First-principles data

| Compound | Space group | Case | Theory | Remark | Result |
|---|---|---|---|---|---|
| Ag(AsF₆)F | No. 62 | - | r²SCAN and HSE06 | has imaginary modes | total (electronic + ionic) dielectric constant 5 |
| orthorhombic LuFeO₃ | - | - | r²SCAN+U | - | Lu RMS displacement per axis at 0 K 0.031 Å; Fe RMS displacement per axis at 0 K 0.037 Å; O RMS displacement per axis at 0 K 0.054 Å |
| LaC2IO6 | C2/c | - | r2SCAN | - | nearest-neighbour C–O distance 1.25 Å; nearest-neighbour I–O distance 2.22 Å; nearest-neighbour La–O distance 2.42 Å |
| double perovskite Sr₂LaBiO₆ | - | conduction electrons | HSE06 + SOC | - | thermoelectric power at 900 K and a carrier density of 1e+18 cm⁻³ -640 μV/K; thermoelectric power at 900 K and a carrier density of 1e+19 cm⁻³ -443 μV/K; thermoelectric power at 900 K and a carrier density of 1e+20 cm⁻³ -259 μV/K; thermoelectric power at 900 K and a carrier density of 1e+21 cm⁻³ -113 μV/K |